{"compound": "trilithium arsenide (Li3As)", "space_group": "P63/mmc", "method": "PBEsol", "calculated density [g cm⁻³]": 2.486, "unit cell dimension a [Å]": 4.357, "lattice parameter c [Å]": 7.778, "mean distance d_avg of the 11 nearest atoms from the As site [Å]": 2.700, "experimental value": "density 2.45 g/cm³ (X-ray density), a = 4.39, c = 7.81 Å (Na3As type)"}
{"compound": "SnSSe", "system": "sheet, both in-plane lattice constants changed by -2%", "method": "PBEsol", "mean nearest-neighbour distance [Å]": 2.606, "z_max − z_min of the atomic positions [Å]": 3.114, "shortest S–neighbor distance in the first coordination shell [Å]": 2.575, "largest S–ligand distance in the first coordination shell [Å]": 2.575}
{"compound": "4H-carborundum", "system": "(0001) plane strained biaxially by -1.2%", "method": "PBE", "lowest zone-center optical phonon frequency (negative if imaginary) [cm^-1]": 190.6, "relative permittivity εr (electronic contribution, averaged over directions)": 7.080, "experimental value": "unstrained SiC (4H, P63mc): electronic permittivity 6.78 (along c)"}
{"compound": "MgBaS2", "space_group": "R-3m", "method": "revPBE", "direction-averaged hole mass mh (harmonic mean) [mₑ]": 0.495}
{"compound": "LiCs2SbI6", "space_group": "Fm-3m", "system": "at a pressure of 1.5 GPa", "method": "PET-OMAD-S (machine-learned potential)", "remark": "without LO-TO splitting", "highest phonon wavenumber at q = 0 (without LO–TO splitting) [cm^-1]": 250}
{"compound": "ZnCd2S2Se", "space_group": "P3m1", "system": "(0001) plane strained biaxially by +1.5%", "method": "PBEsol", "volume [Å3/atom]": 24.4}
{"compound": "ZnNiO2", "space_group": "Cm", "method": "SCAN", "remark": "not the ground state", "net spin moment [μ_B/atom]": 0.00}
{"compound": "SnZrTe4", "space_group": "P2/m", "system": "+3% axial strain in the [001] direction", "method": "PBE+D3(BJ)", "mean density of states in a window of roughly ±0.2 eV centred on EF [states/eV per atom]": 0.476, "energy difference ΔE with respect to the unstrained lattice [meV atom⁻¹]": 3.868, "σ (uniaxial, tension positive) [GPa]": 1.438}